Calculated properties

r2SCAN shifted to the HSE06 gap + SOC predicts that monoclinic NaSrI2Br [P21/m, No. 11] has a refractive index at 589 nm (at 33° from a) of 1.83, a refractive index at 589 nm (along b) of 1.85 and a refractive index at 589 nm (at 30° from c) of 1.86.

r²SCAN gives Pd5Ga2 [Pnma] a bulk modulus of 169 GPa.

r2SCAN+rVV10 predicts that triclinic C40H24N6O8Zn2 [P-1, No. 2] has a nearest neighbours (H–C) of 1.08 Å, a nearest neighbours (C–O) of 1.24 Å, a nearest neighbours (N–C) of 1.33 Å, a nearest neighbours (C–C) of 1.38 Å and a nearest neighbours (Zn–O) of 1.96 Å.

HSE06 predicts that monoclinic C6H3N3O2S [P21/c, No. 14] has a theoretical band gap of 3.0 eV.